Computed values

| formula | symmetry | functional | remark | top optical phonon [cm⁻¹] |
|---|---|---|---|---|
| MgAl$_2$Se$_4$ | Cccm | DFT-HSE06 | without LO-TO splitting | 438 |